Within PBEsol, Si: silicon with 3 N and 1 Si added, in charge state +1, structure cbab7b is found to have an energy from the start of 3.04 eV.